When the band of the bend of OH bonded to Si (the 2nd highest in wavenumber of 4 such; one mode per cell) at the reacting site after the step O-H* + Si(nPr)(OMe)3 → O-Si(nPr)(OMe)2* + MeOH on α-cristobalite SiO2(101) with 4.9 single silanols per nm² (1.6 nm² cell) is calculated with r²SCAN+rVV10 (remark: not checked against measurements; the product may have lower forms), the out-of-plane IR intensity per cell is 5.7 km/mol.